At the r2SCAN+rVV10 on r2SCAN geometries level, the recoil ejection of HfF3 from the surface of clean amorphous HfO2 after addition of HF at 15.1 nm⁻² (outward momentum normal to the surface imparted to the entire HfF3 moiety, attached via 3 Hf–F bonds with its Hf lying 1.54 Å beneath the topmost atom, 1.19 nm² simulation cell, 0 K) (remark: not checked against measurements; a learned potential made the glass) shows a frozen-atom removal energy (to take neutral HfF3 far away with every atom frozen) of 11.33 eV.
According to HSE06, the complex formed by fluorine at the oxygen position and magnesium at the silicon position in quartz (silicon dioxide) (P3221) (total spin moment of 1 μB in the 0 charge state and 0 μB in the -1 charge state) (remark: such energies were too low in their lab check) has a vertical emission energy if radiative (electron capture at charge 0) of 4.33 eV, a vertical photoionization energy (electron release from charge -1) of 6.86 eV, a vertical emission energy if radiative (hole capture at charge -1) of 0.97 eV and a vertical photoionization energy (hole release from charge 0) of 3.50 eV.
According to HSE06-D3//r2SCAN+rVV10, acetic acid adsorbed on GaAs(100)-(2×2), ending in As dimers with one H each (molecularly adsorbed at 0.78 per nm²) (remark: not checked against measurements) has an adsorption energy (negative if bound) of -0.62 eV.
According to B2GP-PLYP-D3(BJ)//ωB97X-D3(BJ), the gas-phase dissociative electron attachment e⁻ + V(O)Et3 → V(O)Et2 + C2H5⁻ (remark: not checked against measurements) has a thermochemical threshold energy at 0 K of 2.72 eV.
At the HSE06 on r2SCAN geometries level, a recoil event initiated on the boron sublattice of boron nitride (hexagonal BN structure, atom with 3 N neighbours, 192 atoms at 0 K, lattice from r2SCAN+rVV10, recoil direction [-1 0.31 0.69 0.57] (47° from a bond), passing 0.8 Å from the N atom 4.0 Å along the path, one run with a 42.8 eV recoil) (remark: not checked against measurements) shows a potential energy over the perfect crystal's (at the trajectory's highest frame) of 36.24 eV.
At the r²SCAN level, the oxygen interstitial in platinum dialuminide (Fm-3m) (forcing a single Pt atom off its regular site) (remark: another form has nearly the same energy) shows a distance from the O defect atom to the nearest Pt site of the perfect lattice of 1.12 Å.
At the r2SCAN molecular dynamics level, the recoil ejection of GeCl from the surface of Si0.5Ge0.5(100)-(2×1), with one Cl on each dimer atom (kick 50° from the outward normal at a random open azimuth to the group GeCl as a whole, which has 2 Ge-Ge and 1 Ge-Si bonds to the surface and whose Ge lies 2.05 Å below the highest atom, 1.22 nm² cell at 0 K) (remark: not checked against measurements) shows an outward kinetic energy left to the GeCl once it has escaped (estimated after a recoil of 8.153 eV) of 0.09 eV, an outward kinetic energy left to the GeCl once it has escaped (estimated after a recoil of 8.602 eV) of 0.23 eV and an outward kinetic energy left to the GeCl2 once it has escaped (estimated after a recoil of 10.68 eV) of 0.32 eV.
According to harmonic transition-state theory on optB88-vdW//rev-vdW-DF2, the reaction HI* → H* + I* on Rh(111) precovered with 1.3 hfac per nm² (1.57 nm² cell, hfac: hexafluoroacetylacetonate) (remark: the same calculation in rev-vdW-DF2 missed its lab check on clean surfaces' barriers; any barrier to entering the layer is left out; the saddle is mainly another motion than the bond's breaking) has a log10 of the reaction probability per collision from the gas (300 °C, if the layer doesn't block it) of 0.0.
According to RPBE+D4, Cl at the coincidence interface of Cu(111) with two sheets of 2H-MoS2 (one solute atom per 1.04 nm², matched at 19:12 surface cells, rotated by 6.6°, MoS2 strained by -0.2% and -0.2%) (remark: the same calculation in r2SCAN missed its lab check; an idealized interface, with no sites tried inside the MoS2; includes a transfer of charge that parted faces wouldn't have) has a Rice-Wang change in the work of separation per solute atom (negative if embrittling) (solute on the MoS2 fracture surface) of -0.14 eV.
At the r²SCAN level, magnesium at the indium position in bixbyite indium sesquioxide (Ia-3) (defect charge -1, S6 point symmetry) shows a mean distance from Mg to 6 O neighbours (for the defect's Mg) of 2.145 Å and a net spin moment of 0 μB.
At the HISS level, platinum at the zinc position in wurtzite zinc(II) oxide (spin magnetic moments of 0 and 1 μB in charge states 0 and -1, respectively, metastable in charge state 0) shows a mass-weighted displacement ΔQ between the charge states (0/-1) of 3.19 amu^½ Å and a largest displacement of an atom between the charge states (0/-1) of 0.24 Å.
At the ωB97X-D3(BJ) level, the pre-reaction complex of the gas-phase protolysis ZrCl2F2 + HF → ZrClF3 + HCl (2S+1 = 1) shows a Zr-Cl distance (bond that the reaction breaks) of 2.39 Å, a Zr-Cl Mayer bond order (bond that the reaction breaks) of 0.91, a H-F distance (bond that the reaction breaks) of 0.94 Å, a H-F Mayer bond order (bond that the reaction breaks) of 0.89, a Zr-F distance (bond that the reaction forms) of 2.47 Å and a Zr-F Mayer bond order (bond that the reaction forms) of 0.20.